Calculated properties

CdHg2ZnTe4 (I-4)
functional: CAM-B3LYP
theoretical band gap: 2.9 eV

Pt2SnSi2 (P63/mmc)
functional: DFT-LDA
mean density of states in a window of roughly ±0.2 eV centred on EF: 0.295 states/eV per atom

G-phase MnAl12, +1.5% biaxial strain in the (001) plane, other dimensions held
functional: rMS-RPBEl
theoretical band gap: 0.0 eV

IrCo4Al2 (R3m)
functional: MACE-MPA-0 (machine-learned potential)
formation enthalpy: -0.1 eV atom⁻¹